First-principles data

Task: estimate the vdW-DF-cx result for CaLa2HfO6 in No. 148.
Answer: formation enthalpy -3.71 eV/atom

Task: estimate the mBEEF result for CdSiO3 in No. 167.
Answer: formation enthalpy -2.03 eV/atom
In the lab, CdSiO3 (phase not stated) shows a formation enthalpy of -1189 kJ/mol (298 K).

Task: estimate the HSE06 hybrid DFT result for Ag2AuGa4 in No. 12 (remark: doubtful: it includes the strain energy of another functional's geometry).
Answer: formation enthalpy -0.02 eV/atom

Q: What does GGA-PBEsol give for Ba2NbSnO6 in No. 123?
A: The formation enthalpy is -2.63 eV/atom.

Q: What does HSE06 hybrid DFT give for Ni5AgCu4Sn2 in No. 8?
A: The formation enthalpy is -0.02 eV/atom.

Task: estimate the DFT-LDA result for K2NiH4 in No. 139.
Answer: formation enthalpy -0.28 eV/atom

Q: What does PET-OMAD-S (machine-learned potential) give for NaGeSb in No. 186?
A: The formation enthalpy is -0.19 eV/atom.

Q: What does rSCAN give for CsNa2As in No. 59 (remark: doubtful: it includes the strain energy of another functional's geometry)?
A: The formation enthalpy is -0.48 eV/atom.

Task: estimate the HSE06 hybrid DFT result for CaMgV4O10 in No. 38.
Answer: formation enthalpy -2.76 eV/atom

Task: estimate the GGA-PBEsol result for In3Ga3P2As4 in No. 156.
Answer: formation enthalpy -0.24 eV/atom

Q: What does r2SCAN meta-GGA give for Ni2PdCuSn4 in No. 164?
A: The formation enthalpy is -0.22 eV/atom.

Q: What does PET-OMat-S (machine-learned potential) give for La2Cr2CSi2 in No. 139?
A: The formation enthalpy is -0.47 eV/atom.

Q: What does optB88-vdW give for Cs2ZnSi in No. 63?
A: The formation enthalpy is -0.09 eV/atom.

Task: estimate the GGA-PBEsol result for Zr6MnNi in No. 139.
Answer: formation enthalpy -0.11 eV/atom

Task: estimate the GGA-PBEsol result for TaNi5 in No. 216.
Answer: formation enthalpy -0.26 eV/atom

Task: estimate the r2SCAN+D3(BJ) result for Al2NP in No. 160.
Answer: formation enthalpy -0.84 eV/atom

Task: estimate the N12 result for SbGaS3 in No. 160 (remark: doubtful: it includes the strain energy of another functional's geometry).
Answer: formation enthalpy -0.31 eV/atom

Q: What does SCAN+rVV10 give for TiW2Re4 in No. 107?
A: The formation enthalpy is -0.08 eV/atom.

Q: What does SevenNet-0 (machine-learned potential) give for Sc4Ru2NiGa in No. 166?
A: The formation enthalpy is -0.61 eV/atom.

Q: What does MACE-MPA-0 (machine-learned potential) give for RuNi6Ag3 in No. 156?
A: The formation enthalpy is 0.22 eV/atom.

Q: What does HSE06 hybrid DFT give for ZrRuSi in Pnma?
A: The formation enthalpy is -1.11 eV/atom.

Q: What does GGA-PBEsol give for RhPd in No. 141?
A: The formation enthalpy is 0.08 eV/atom.

Task: estimate the r2SCAN+D3(BJ)-ATM result for C8H4F2O2 in No. 15 (remark: doubtful: it includes the strain energy of another functional's geometry).
Answer: formation enthalpy -0.36 eV/atom

Task: estimate the GGA-PBEsol result for PtAg3Ga4 in No. 146.
Answer: formation enthalpy -0.16 eV/atom

Q: What does HSE06 hybrid DFT give for VZn5Ag2 in I4/mmm (remark: doubtful: it includes the strain energy of another functional's geometry)?
A: The formation enthalpy is -0.05 eV/atom.

Q: What does GGA-PBEsol give for YGaCl6 in No. 148?
A: The formation enthalpy is -1.69 eV/atom.

Task: estimate the DFT-LDA result for Fe3Pt12Cu in No. 123 (remark: not the ground state; doubtful: it includes the strain energy of another functional's geometry).
Answer: formation enthalpy -0.13 eV/atom

Q: What does MS0 give for TiNbSb in No. 62?
A: The formation enthalpy is -0.44 eV/atom.

Task: estimate the GGA-PBEsol result for Sc6CuTeSe in No. 190.
Answer: formation enthalpy -0.72 eV/atom

Task: estimate the r2SCAN+rVV10 result for LiMgLa2Co2Si4 in No. 21 (remark: doubtful: it includes the strain energy of another functional's geometry).
Answer: formation enthalpy -0.49 eV/atom

Q: What does SOGGA11 give for MgCd3Ta2Pd18 in I4mm (remark: doubtful: it includes the strain energy of another functional's geometry)?
A: The formation enthalpy is -0.40 eV/atom.

Task: estimate the GGA-PBEsol result for GdTlS2 in No. 166.
Answer: formation enthalpy -1.50 eV/atom